Simulation summary

tetragonal ordered Mg$_{0.5}$Hg$_{0.5}$Si$_{0.5}$Ge$_{0.5}$P$_{2}$ (I$\bar{4}$) | PET-MAD-S 1.6+D3(BJ) (machine-learned potential) | Debye temperature (elastic) 345.5 K
tetragonal Sc$_{2}$ZrZn (P4/mmm) | r²SCAN | formation energy per atom -0.21 eV/atom